Simulation summary

Compound & Space group & Theory & Result \\
\hline
lead dihydride & No. 92 & PBEsol & mean electron mass 0.40 m_e \\
PbSiP2 & No. 160 & LDA (VWN) & calculated band gap 0.00 eV \\